First-principles data

hybrid DFT (HSE06) gives CuNiF$_6$ [P$\bar{1}$, triclinic] a calculated E$_{gap}$ of 1.9 eV.